Computed values

| Crystal | Space group | System | Functional | Result |
|---|---|---|---|---|
| GeSi₅ | I4̄m2 | - | B1WC | calculated energy band gap 1.20 eV |
| Ca₂NI | P6₃/mmc | - | LAK | calculated energy band gap 2.87 eV |
| TaB₂F₈ | C2/m | keeping the VB₂F₈ lattice | r2SCAN+D3(BJ) | DOS within ~0.4 eV of E_F 0.503 states/eV per atom |
| Ga₄AlPAs₄ | R3m | - | HSE06 | average volume per atom 22.4 A^3/atom |